Formula & Case & Theory & Remark & (0/-1) charge transition level above the VBM of 4H-SiC [eV] \\
\hline
H interstitial near the nitrided SiO$_2$/4H-SiC interface on the polar faces & nitrided SiO$_2$/4H-SiC(0001) interface 1 (Si face), 3.5 Å into the a-SiO$_2$, bound to 1 O in the +1 charge state and 1 Si in the -1 state & r2SCAN & one site in one model; a metastable level in HSE06; the same calculation in HSE06 missed its lab check & 1.17 \\